First-principles data

[MS1] VF₂Cl₂ (P2/c, #13), at 1.5 GPa: total magnetic moment per atom = 0.20 μB per atom
[HSE] spinel nickel germanate, -2% biaxial strain in the (001) plane: total magnetic moment per atom = 0.57 μB per atom
[DFT-LDA] AgMnO₂ (C2/m, #12) (remark: not the ground state): total magnetic moment per atom = 0.98 μB per atom
[r²SCAN] MnFe₂Al₃ (Cmmm, #65), on the lattice of MnFe2Ga3: total magnetic moment per atom = 0.00 μB per atom
[PBEsol+U] LiCo₂GaSe₄ (I4̄2m, #121): total magnetic moment per atom = 0.00 μB per atom
[TASK] RbMoF6 (R-3): total magnetic moment per atom = 0.12 μB per atom
[GGA-PBEsol] Au₂NiIn (I4/mmm, #139), on the lattice of Au2AgIn: total magnetic moment per atom = 0.00 μB per atom
[rMS-RPBEl] LaCoNiAs₂ (I4̄m2, #119), -3% uniaxial strain along [001], other dimensions held (remark: doubtful: it relaxed to a cell whose proportions differ from the given one's by over 8%): total magnetic moment per atom = 0.33 μB per atom
[GGA-PBEsol] L12 Ni₃Fe, -1% uniaxial strain along [110]: total magnetic moment per atom = 1.17 μB per atom [experimental value: unstrained Fe0.25Ni0.75 (Pm-3m): saturation moment per atom = 1.22 μB (single crystal, 300 K, atomically ordered, volume magnetization)]
[optB88-vdW] L12 Pt3Ni (Pm-3m), +4.5% shear strain between [110] and [001] (remark: doubtful): total magnetic moment per atom = 0.30 μB per atom
[r²SCAN] VAuGa (P6̄2m, #189), on the lattice of VIrGa: total magnetic moment per atom = 0.84 μB per atom
[GGA-PBEsol] Ti₂Mn₃Fe (R3̄m, #166): total magnetic moment per atom = 0.44 μB per atom
[HSE] MnFeSi₈ (Cmmm, #65) (remark: doubtful): total magnetic moment per atom = 0.10 μB per atom
[GGA-PBEsol] Ta₃Ni (Pm3̄n, #223), on the lattice of V3Ni: total magnetic moment per atom = 0.00 μB per atom
[HSE] CrLi₈ (I4/mmm, #139), on the lattice of CrAu8: total magnetic moment per atom = 0.56 μB per atom
[HSE] Mn₃HgSe₂Te₂ (P3m1, #156) (remark: not the ground state): total magnetic moment per atom = 1.88 μB per atom
[r²SCAN] V₃CrRu₄ (Im3̄m, #229): total magnetic moment per atom = 0.56 μB per atom
[HSE] EuMn₂Bi₂ (P3̄m1, #164) (remark: not the ground state): total magnetic moment per atom = 3.40 μB per atom
[optPBE-vdW] Sc2MnAuC (P4/mmm), at 2 GPa (remark: not the ground state): total magnetic moment per atom = 0.35 μB per atom
[SCAN] TiCrSn2O8 (Immm): total magnetic moment per atom = 0.17 μB per atom
[r²SCAN] La₂FeAlO₆ (I4/m, #87) (remark: not the ground state; doubtful: two programs disagree under PBEsol): total magnetic moment per atom = 0.50 μB per atom
[DFT-LDA] Mn₂CoZn (P4mm, #99): total magnetic moment per atom = 1.57 μB per atom
[r2SCAN+rVV10] MoTiSe₂Te₂ (P2/m, #10), on the lattice of HfTiSe2Te2: total magnetic moment per atom = 0.36 μB per atom
[HSE] Mn2NiPt9 (P-3m1), +1.6% biaxial strain in the (0001) plane: total magnetic moment per atom = 1.06 μB per atom
[r²SCAN] Sc₂CoIn (P4/mmm, #123), -1.5% biaxial strain in the (100) plane, other dimensions held: total magnetic moment per atom = 0.24 μB per atom
[GGA-PBEsol] MnFe₂Co₃ (P4/mmm, #123), +1.2% biaxial strain in the (110) plane: total magnetic moment per atom = 2.27 μB per atom
[optB86b-vdW] Mg₅TiSn₂ (C222, #21): total magnetic moment per atom = 0.10 μB per atom
[GGA-PBEsol] MnCo2 (Fd-3m): total magnetic moment per atom = 2.22 μB per atom
[r²SCAN] BaNiZnCl6 (P312): total magnetic moment per atom = 0.22 μB per atom
[GGA-PBEsol] Ni₂MnCu (C2/c, #15) (remark: not the ground state): total magnetic moment per atom = 1.06 μB per atom
[PBEsol+SOC] IrPt5Ni3 (P31m): total magnetic moment per atom = 0.35 μB per atom
[r2SCAN+rVV10] Mn₃ZnS₂Te₂ (Pm, #6): total magnetic moment per atom = 0.00 μB per atom